Simulation summary

We ran r2SCAN+rVV10 on rescaled r2SCAN geometries on neutral V_{N} in Ta4N5 (space group #87) (most stable N vacancy, N chemical potential set to that of the pure element) (remark: not checked against measurements) and found that its defect formation energy is 3.0 eV.